DFT results

rearranged form of bare monoclinic HfO2(001), then modified (added HCl: 8.5 per nm²), recoil ejection of HCl from the surface, one trajectory at 0 K in a 1.06 nm² cell, HCl (no covalent bonds to the surface, Cl highest) recoiling as a whole along the outward normal with 0.1816 eV; r2SCAN molecular dynamics; m(HCl) within the atomic spheres at t = 52.3 fs: 0.00 Bohr magnetons; m(HCl) within the atomic spheres at t = 110.8 fs: 0.00 Bohr magnetons